Simulation summary

| compound | symmetry | case | expt. | theory | remark | result |
|---|---|---|---|---|---|---|
| copper aluminum oxide CuAl<sub>2</sub>O<sub>4</sub> | I4<sub>1</sub>/amd, No. 141 | - | - | PBEsol+SOC | - | density of electronic states g(E) within roughly 0.4 eV on either side of the Fermi level 0.490 states/eV per atom; largest local magnetic moment (spin contribution) 0.630 μB; magnitude of the largest atomic orbital magnetic moment 0.137 μB |
| FeGeO3 clinopyroxene | C2/c | - | - | r2SCAN meta-GGA | - | theoretical VBM–CBM gap 0.0 eV |
| In1 Sb1 Se3 | Cmc2<sub>1</sub>, No. 36 | freestanding sheet, 2-layer | - | HISS | - | IP 5.6 eV |
| scandium bismuth selenide Sc<sub>2</sub>BiSe | R3m, No. 160 | (11-20) face, slab thickness = 7.8 Å | - | PET-OMAD-S (machine-learned potential) | - | surface formation energy 0.9 J/m² |
| La<sub>3</sub>PtCu intermetallic | C2/m, No. 12 | (010) face, slab thickness = 4.0 Å | - | HSE06 hybrid DFT | - | density of electronic states g(E) within roughly 0.2 eV on either side of the Fermi level 1.116 states/eV per atom |
| FeCoPt<sub>6</sub> intermetallic | Fm-3m, No. 225 | - | - | EAM (force field) | - | VRH shear modulus G 79.21 GPa; aggregate Young's modulus Y (VRH) 217.1 GPa; elastic modulus C<sub>11</sub> 349.9 GPa; elastic modulus C<sub>12</sub> 242.8 GPa; elastic modulus C<sub>44</sub> 103.0 GPa; Poisson's ratio from the Hill-averaged bulk and shear moduli 0.370 |
| Pt<sub>2</sub>Pd<sub>7</sub> intermetallic | P-62m, No. 189 | neutral Pd<sub>Pt</sub> center, palladium-rich, 27 atoms/cell | - | HSE06 hybrid DFT | doubtful: it includes the strain energy of another functional's geometry | ΔE<sub>f</sub> 0.2 eV |
| La3NdTe4Cl4 | I4mm | - | - | PET-OMat-S (machine-learned potential) | - | VRH shear modulus G 25.44 GPa; aggregate Young's modulus Y (VRH) 66.10 GPa; largest normal-mode wavenumber at the simulation cell's Brillouin-zone center 246.2 1/cm; mixing energy relative to NdTeCl and LaTeCl in the P4/nmm structure 1.882 meV atom⁻¹; Poisson's ratio from the Hill-averaged bulk and shear moduli 0.299; speed of sound (longitudinal, polycrystalline) 3.882 km/s |
| As1 Ga1 In3 Sb3 | R3m, No. 160 | Si<sub>In</sub> center (next to 3 As and 1 Sb), 1 out of 12 | - | PET-OMat-S (machine-learned potential) | - | substitution energy E<sub>sub</sub> 1.2 eV |
| Al4 Ga4 Se5 Te3 | P3m1, No. 156 | Cl<sub>Se</sub> center (site 2 of 5), 1 out of 20 | - | r2SCAN+D3(BJ) | - | lattice parameter a 3.875 Å; lattice constant c 33.16 Å; average bond length at the dopant site (3 nearest neighbors) 2.713 Å; relative change in mean atomic volume -0.051 % |
| PdPtNi2Si4 | Pm | - | - | LAK | doubtful: it includes the strain energy of another functional's geometry | heat of formation -0.4 eV atom⁻¹ |
| 2H-CuGaO2 | P63/mmc | neutral Cu vacancy, 32-atom cell | undoped CuGaO2 (phase not stated): optical gap 3.6 eV (direct absorption edge, at F and L points) | DFT (PBEsol) | - | theoretical widest band gap in the vicinity of the Fermi level 1.340 eV; theoretical electronic gap between occupied and empty levels 0.000 eV |
| La3IrSn3Ge2 | P-62m | (10-10) surface, 19.8 Å film | - | BLYP | doubtful: the cells may differ in a second way, such as a distortion that only some of them made, so their differences needn't come from the stated change | density of electronic states g(E) within roughly 0.2 eV on either side of the Fermi level 0.446 states/eV per atom |
| ZrAlNb2C3 | Cm | - | - | rVV10 | doubtful: it includes the strain energy of another functional's geometry | mixing energy relative to Zr<sub>2</sub>Nb<sub>2</sub>C<sub>3</sub> and Al<sub>2</sub>Nb<sub>2</sub>C<sub>3</sub> in the C2/m structure 45.38 meV atom⁻¹ |
| barium yttrium platinum phosphide BaYPt<sub>2</sub>P<sub>2</sub> | P-3m1, No. 164 | (11-20) face, slab thickness = 10.3 Å | - | MACE-MPA-0 (machine-learned potential) | - | surface formation energy 1.0 J/m² |
| PdAgSn4 | P4/mmm | - | - | DFT (PBEsol) | - | heat of formation -0.2 eV atom⁻¹ |